Computed values

formula & space group & method & R(450 nm) [%] & R(550 nm) [%] & R(633 nm) [%] & R(650 nm) [%] \\
\hline
PtMg$_3$Sr & P2$_1$/m, no. 11 & r²SCAN & 63 & 68 & 71 & 71 \\
Sn$_3$Ba$_2$Sb & Fmmm, no. 69 & r²SCAN & 44 & 47 & 41 & 42 \\
AlNiSc & Pnma, no. 62 & r²SCAN & 53 & 58 & 55 & 56 \\
In$_3$IrSc$_4$ & P4/mmm, no. 123 & r²SCAN & 47 & 49 & 48 & 48 \\
BiRuAsO & P4/nmm, no. 129 & r²SCAN & 44 & 48 & 48 & 47 \\
Sn$_2$Ti$_6$C & P$\bar{3}$m1, no. 164 & r²SCAN & 43 & 46 & 45 & 46 \\
Pt2Te3S & C2/m & r2SCAN+rVV10 & 48 & 49 & 48 & 48 \\
Ru$_3$La$_2$Ge$_5$ & Ibam, no. 72 & r²SCAN & 42 & 45 & 47 & 48 \\
SnMg$_{14}$Sb & P$\bar{6}$m2, no. 187 & r²SCAN & 83 & 85 & 83 & 83 \\
CoMgSi & P4/nmm, no. 129 & r²SCAN & 38 & 43 & 54 & 55 \\
PtFeLa$_2$N & P4/mmm, no. 123 & r²SCAN & 42 & 45 & 45 & 45 \\
AlCu$_9$Sr$_2$ & Cmmm, no. 65 & r²SCAN & 55 & 66 & 72 & 74 \\